With r²SCAN+rVV10, we obtain for the 4-cation-layer unsupported (112) slab of anatase TiO2 (space group I41/amd) (unpassivated) (remark: the same calculation in HSE06 missed its lab check; the k-mesh can miss a band edge) an ionisation energy (from the bulk band edge, mean of both faces) of 8.16 eV.